DFT results

Ta₄CoAl (P4/mcc, No. 124) by DFT (PBEsol) → volume 16.1 Å³/atom
ZrSn₂S₅Se (Cm, No. 8), isolated sheet, 1 layer thick by HSE06+D3 → calculated smallest direct gap 1.792 eV
Fe₂NiB₂ (Immm, No. 71) by PBEsol+DMFT → largest lasting moment of a d shell in the paramagnet 1.053 μB, largest instantaneous moment of a d shell 1.982 μB, mass enhancement of the quasiparticles 2.331
GdTe2 (P4/nmm), (100) surface, 4.4 Å film by MACE-MPA-0 (machine-learned potential) → surface energy 0.38 J/m2